DFT results

Fe1 O7 P2 (P2₁, No. 4) by r2SCAN -> calculated minimum direct band gap 0.41 eV
F2 I1 Na1 O2 (Cmcm, No. 63) by PBE -> net spin moment 0.00 μ_B/atom
Ni12 P7 U2 (P-6, No. 174) by r2SCAN -> calculated density 8.96 g cm⁻³, E_compound − E_competing phases 13 meV/atom, E_coh 5.01 eV/atom, N(EF) 0.80 per eV per atom
Ba2 Cr1 O6 Os1 (P6₃/mmc, No. 194) by r2SCAN linear response, mean field -> mean-field T_N from linear-response exchange constants 790 K
Te2 W1 (P6₃mc, No. 186) by r2SCAN+D4 -> calculated density 8.91 g cm⁻³, E_compound − E_competing phases 47 meV/atom; vs lab value: Te2 W1 (orthorhombic, Pmn21): density 9.43 g/cm³ (298 K)
H2 O4 Te1 (P2₁/c, No. 14) by HSE06 -> calculated energy gap 3.84 eV
Cr1 F6 Mn1 Na1 (R-3, No. 148) by PBE -> ΔHf -2.59 eV/atom
Ba1 Co1 H6 Ru1 (Cc, No. 9) by r2SCAN -> calculated density 5.13 g cm⁻³, E_coh 3.26 eV/atom
HfTiFe4 (F-43m) by r2SCAN -> largest atomic magnetic moment 2.49 μB, μ0M 0.99 T, spin polarization ratio at the Fermi energy (absolute value) 4 %
Co1 O4 Sr2 (P2₁, No. 4) by r2SCAN+U -> net spin moment 0.00 μ_B/atom
Hf6Zr2B3Te6 (R-3m) by r2SCAN+rVV10 -> ΔHf -0.89 eV/atom
MgMnSiO4 (Pc) by PBE -> net spin moment 0.00 μ_B/atom